the reactant complex of the gas-phase ligand exchange MoO2I2 + BH3 → MoH(O)2I + BH2I, singlet; ωB97X-D3(BJ); r(B–I) for the bond made in the reaction 3.89 Å; Mayer bond order of the new B–I bond made by the reaction 0.00
precursor complex in the gas-phase ligand metathesis of TaI₅ with BH₃ giving TaHI₄ and BH₂I, singlet state; ωB97X-D3(BJ); r(B–I) for the bond made in the reaction 2.48 Å; Mayer bond order of the new B–I bond made by the reaction 0.48